Simulation summary

Na$_3$Tm$_2$InSe$_6$ in C2/m, monoclinic, nitrogen substitutional on selenium, site 4i at 0.25 0 0.73 | r2SCAN+rVV10 with HSE06 band edges | no. of unpaired electrons for defect charge +1: 0.00 | no. of unpaired electrons for defect charge 0: 1 | no. of unpaired electrons for defect charge -1: 0.00
Bi$_2$Se$_3$ in C2/m, monoclinic | hybrid DFT (HSE06) | calculated 1L band gap: 1.74 eV
Cs$_2$GeCl$_6$ in Fm$\bar{3}$m, cubic, chlorine self-interstitial, in the growth that favours it most | r2SCAN+rVV10 with HSE06 band edges | midgap formation energy: 2.19 eV
Sr$_3$Mg$_2$Cu$_2$Sb$_4$(0001) surface in P$\bar{3}$m1, trigonal, outermost layer Mg, subsurface Sb, from the bulk band edges | hybrid DFT (HSE06) | IP: 3.20 eV
ordered Mg$_{0.5}$Hg$_{0.25}$Zn$_{0.25}$Se in I$\bar{4}$2m, tetragonal, zinc antisite on the magnesium site, in the growth that favours it most | r2SCAN+rVV10 with HSE06 band edges | midgap formation energy: 0.00 eV
ScRu$_2$(10$\bar{1}$0) surface in P6$_3$/mmc, hexagonal, outermost layer Sc$_2$Ru, subsurface 2 Ru | DFT (r2SCAN) | azimuthally averaged tensile surface stress: 3.0 N/m
Hg$_2$ZnSe$_3$ in Cc, monoclinic, selenium monovacancy, site 4a at 0.15 0.09 0.39 | r2SCAN+rVV10 with HSE06 band edges (remark: further charges may be stable) | (2+/0) transition level above the valence band: 0.43 eV | (2+/0) transition level below the conduction band: 0.14 eV
Ca(N$_3$)$_2$ in Fddd, orthorhombic, phosphorus substitutional on nitrogen, site 16g at 0.12 0.12 0.5 | r2SCAN with HSE06 band edges | no. of unpaired electrons for defect charge +1: 1 | no. of unpaired electrons for defect charge 0: 0.00 | no. of unpaired electrons for defect charge -1: 1 | no. of unpaired electrons for defect charge -2: 0.00
bixbyite Y$_2$O$_3$, silicon interstitial migration, q = 0 | RPA+ on r2SCAN's orbitals (remark: this method missed its lab check) | activation energy for 3D migration: 1.50 eV
olivine FePO$_4$(010) surface in Pnma, orthorhombic, outermost layer O, subsurface FePO$_2$, from the bulk band edges | hybrid DFT (HSE06) | IP: 9.56 eV
K2AgAs3Se6 in P21/c, Ge on As's site, site 4e at 0.39 0.17 0.51, in the growth that favours it most | r2SCAN+rVV10 with HSE06 band edges | midgap formation energy: 0.57 eV
zircon-type HfSiO$_4$, aluminum interstitial migration, q = +1 | CCSD(T) embedded in RPA+ (remark: this method missed its lab check) | activation energy for 3D migration: 1.95 eV
Sr$_3$Ga$_2$O$_6$(103) surface in I4/mmm, tetragonal, outermost layer O, subsurface Sr, from the bulk band edges | DFT (r2SCAN) | electron affinity (EA): 3.48 eV
Ag2CdGeS4 in Pmn21, (010) surface, ending in Ag2S2 over GeS, from the bulk band edges | hybrid DFT (HSE06) | IP: 6.12 eV
ordered GaSb$_{0.75}$As$_{0.25}$(100) surface in P$\bar{4}$3m, cubic, outermost layer half a layer of Sb, subsurface 2 Ga, from the bulk band edges | r2SCAN+rVV10 | IP: 4.78 eV
ferroelectric orthorhombic HfO$_2$, pair made of a magnesium substitutional on hafnium and a titanium substitutional on hafnium | hybrid DFT (HSE06) (remark: the host may rearrange around Mg_Hf–Ti_Hf(0)) | total magnetization for charge state q = 0: 0 Bohr magnetons
4H-AlN in P6$_3$mc, hexagonal, silicon substitutional on nitrogen, site 2a at 0 0 0.31 | r2SCAN with HSE06 band edges (remark: further charges may be stable) | 0–0 transition energy for hole capture starting from charge state -1: 3.17 eV | Franck-Condon shift d$_{FC}$ for capture of a hole by a center of charge -1: 0.67 eV | mean phonon energy ħω for hole capture at q = -1: 77 meV | S (Huang–Rhys, lower bound) for h⁺ capture at q = -1: 8.7 | classical barrier for nonradiative hole capture in charge state -1: 2.35 eV | luminescence peak if a centre of charge -1 captures a hole radiatively: 2.50 eV
YWN$_3$ in C2/c, monoclinic, chromium substitutional on tungsten | r2SCAN with HSE06 band edges | (0/-) acceptor level above the valence band: 2.30 eV | (0/-) acceptor level below the conduction band: 1.07 eV | (-/2-) double acceptor level above the valence band: 2.78 eV | (-/2-) double acceptor level below the conduction band: 0.59 eV
GeVTe$_3$ in R$\bar{3}$, rhombohedral | hybrid DFT (HSE06) | calculated 1L band gap: 1.16 eV
YScO$_3$(01$\bar{1}$2) surface in R$\bar{3}$, rhombohedral, outermost layer O, subsurface O and Y | DFT (r2SCAN) | shift of the outer O atoms toward the vacuum, relative to the slab midplane: -0.12 angstrom
pyrochlore Bi$_2$Ir$_2$O$_7$, Cu at infinite dilution | DFT (r2SCAN) (remark: it replaces Bi) | ΔH$_{soln}$ (at solute saturation): -0.48 eV | ΔV: -9.2 Å³ per solute atom
θ-Al$_2$O$_3$ in C2/m, monoclinic, platinum interstitial migration, q = +2 | DFT (r2SCAN) | E$_m$ along [0 1 0]: 1.11 eV | upper-bound migration barrier for 2D percolation within the (2 0 $\bar{1}$) plane: 2.58 eV | three-dimensional diffusion barrier (upper limit): 2.64 eV
ordered Mg$_{0.25}$Zn$_{0.75}$Se in I$\bar{4}$2m, tetragonal, fluorine substitutional on selenium | r2SCAN with HSE06 band edges | (+/-) transition level above the valence band: 2.16 eV | (+/-) transition level below the conduction band: 0.52 eV
HgO(10$\bar{1}$0) surface in P3$_2$21, trigonal, outermost layer O, subsurface Hg, from the bulk band edges | r2SCAN+rVV10 | IP: 6.61 eV